DFT results

Pa3Co3Sb4 (I-43d); r²SCAN+rVV10; formation energy from the elements: -0.68 eV per atom
Ra2PbO4 (I4/mmm); a calculation of effective masses (r²SCAN on HSE06's structure, without spin-orbit coupling); average hole effective mass: 1.65 m0; electron effective mass for density of states calculations: 0.39 m0; lightest principal electron mass: 0.34 m0; electron effective mass in the heaviest direction: 0.45 m0; interband spacing to the next-higher band at the electron band edge: 3.10 eV; density of states effective mass of holes m_dh: 4.69 m0
Ca2Si2I (P6_3/mmc); r²SCAN+rVV10; formation energy from the elements: -0.86 eV per atom
LiHg2GaS4 (I-42m); r2SCAN; calculated bandgap energy: 1.39 eV